{"formula": "interstitial Co in amorphous HfSiO4", "case": "mean over cells' lowest sites", "xc": "PBEsol on r2SCAN geometries", "remark": "not checked against measurements; a learned potential made the glass; this method may prefer other sites", "charge-state transition level (+/0) referenced to the VBM [eV]": 3.03, "charge-state transition level (0/-) referenced to the VBM [eV]": 3.12}
{"formula": "ZrO2", "sg": "Pca21", "case": "Cr on Zr's site", "xc": "DD-RSH-CAM", "remark": "less sure for a partly filled d or f shell; a charge may not be stable; this method missed its lab check", "charge-state transition level (+/0) referenced to the VBM [eV]": 1.61, "charge-state transition level (+/0) under the CBM [eV]": 4.86, "charge-state transition level (0/-) referenced to the VBM [eV]": 1.63, "charge-state transition level (0/-) under the CBM [eV]": 4.84}
{"formula": "ordered Hf0.5Zr0.5O2", "sg": "Cmmm", "case": "Si-on-Zr substitution (Si_Zr)", "xc": "DD-RSH-CAM", "charge-state transition level (4+/+) referenced to the VBM [eV]": 1.58, "charge-state transition level (4+/+) under the CBM [eV]": 4.87, "charge-state transition level (+/0) referenced to the VBM [eV]": 1.80, "charge-state transition level (+/0) under the CBM [eV]": 4.65}
{"formula": "diamond (carbon)", "case": "substitutional Pd dopant (Pd_C)", "xc": "DD-RSH-CAM", "remark": "less sure for a partly filled d or f shell; a charge may not be stable", "charge-state transition level (-/2-) referenced to the VBM [eV]": 5.34, "charge-state transition level (-/2-) under the CBM [eV]": 0.22}
{"formula": "an extra Ni atom in amorphous Al2O3", "case": "mean over cells' lowest sites", "xc": "DD-PBE0 on r2SCAN geometries", "remark": "not checked against measurements; a learned potential made the glass; this method may prefer other sites", "charge-state transition level (2+/+) referenced to the VBM [eV]": 4.19}
{"formula": "nitrogen substituting for oxygen in amorphous indium gallium zinc oxide (In:Ga:Zn = 5:1:3)", "case": "at an O site originally bonded to Zn at 1.99 Å, In at 2.05 Å, In at 2.09 Å", "xc": "HSE06", "remark": "a learned potential made the glass; not checked against measurements, and a related check on crystals missed; one site in one model", "charge-state transition level (+/-) referenced to the VBM [eV]": 1.59}
{"formula": "interstitial Cd in amorphous SiO2", "case": "mean over cells' lowest sites", "xc": "PBEsol on r2SCAN geometries", "remark": "not checked against measurements; a learned potential made the glass", "charge-state transition level (2+/+) referenced to the VBM [eV]": 1.61, "charge-state transition level (+/0) referenced to the VBM [eV]": 2.03}
{"formula": "zircon-type hafnium orthosilicate", "case": "missing Hf atom (v_Hf), net spin 0 μB at charge 0 and 1 μB at charge -1", "xc": "r2SCAN", "remark": "one charge is never the lowest (negative U); this method missed its lab check", "charge-state transition level (0/-) referenced to the VBM [eV]": 0.85, "charge-state transition level (0/-) under the CBM [eV]": 5.14}
{"formula": "Ru interstitial in hydrogenated amorphous silicon (a-Si:H, 10 at.% H)", "case": "mean over cells' lowest sites", "xc": "HSE06 on r2SCAN geometries", "remark": "not checked against measurements; a learned potential made the glass; an electronic state is unsure", "charge-state transition level (0/-) referenced to the VBM [eV]": 0.93}
{"formula": "β-silicon nitride", "case": "Mg-on-Si substitution (Mg_Si), net spin 2 μB at charge 0 and 1 μB at charge -1", "xc": "HISS", "remark": "this method missed its lab check", "charge-state transition level (0/-) referenced to the VBM [eV]": 0.98, "charge-state transition level (0/-) under the CBM [eV]": 5.64}
{"formula": "2H-aluminum nitride", "case": "missing Al atom adjacent to an Y-on-Al substitution (v_Al–Y_Al), net spin 1 μB at charge -2 and 0 μB at charge -3, in a metastable form at charge -2", "xc": "r2SCAN", "remark": "this method missed its lab check", "charge-state transition level (2-/3-) referenced to the VBM [eV]": 2.23, "charge-state transition level (2-/3-) under the CBM [eV]": 2.67}
{"formula": "zinc-blende gallium antimonide", "case": "Ta-on-Ga substitution (Ta_Ga)", "xc": "r2SCAN+rVV10 with HSE06 band edges", "remark": "an unsure finite-size correction; spin-orbit coupling matters here, and is left out; less sure for a partly filled d or f shell; a charge may not be stable", "charge-state transition level (+/0) referenced to the VBM [eV]": 0.05, "charge-state transition level (+/0) under the CBM [eV]": 0.83}
{"formula": "free-standing 2H-MoSe2 monolayer containing N_Se next to V_Se in the opposite Se sublayer", "xc": "r2SCAN+rVV10 + spin-orbit coupling", "remark": "such values missed their lab check", "charge-state transition level (+/0) referenced to the VBM [eV]": 0.33, "charge-state transition level (+/0) under the CBM [eV]": 1.13, "Fermi-level position of the +1/0 charge-state transition, with the vacuum level as zero [eV]": -5.15, "charge-state transition level (0/-) referenced to the VBM [eV]": 1.14, "charge-state transition level (0/-) under the CBM [eV]": 0.32, "Fermi-level position of the 0/-1 charge-state transition, with the vacuum level as zero [eV]": -4.34}
{"formula": "wurtzite zinc(II) oxide", "case": "Cu-on-Zn substitution (Cu_Zn)", "xc": "r2SCAN with HSE06 band edges", "remark": "less sure for a partly filled d or f shell; a charge may not be stable; the host's gap may be too narrow; this method missed its lab check", "charge-state transition level (0/-) referenced to the VBM [eV]": 2.53, "charge-state transition level (0/-) under the CBM [eV]": 0.01, "experiment": "ZnO (P63mc): defect level below the conduction band = 0.2 eV (for Cu, acceptor, 0/- level, Cu on Zn site, approximate), defect level below the conduction band = 0.2 eV (for Cu, acceptor, 0/- transition, electrical measurements)"}
{"formula": "zinc-blende ZnSe", "case": "Si-on-Zn substitution (Si_Zn)", "xc": "G0W0@r2SCAN + r2SCAN relaxation energies", "remark": "a charge may not be stable; the host's gap may be too narrow; not converged with the cell's size; not checked against measurements", "charge-state transition level (2+/+) referenced to the VBM [eV]": 1.99, "charge-state transition level (+/0) referenced to the VBM [eV]": 1.97}
{"formula": "monoclinic hafnium dioxide", "case": "Te-on-O substitution (Te_O), on the O site with 4 Hf neighbours at a mean 2.20 Å, net spin 0 μB at charge +4 and 1 μB at charge +3", "xc": "DD-r2SCAN", "remark": "it has rearranged away from the named sites; one charge is never the lowest (negative U); an unsure charge correction", "charge-state transition level (4+/3+) referenced to the VBM [eV]": 3.31, "charge-state transition level (4+/3+) under the CBM [eV]": 3.27}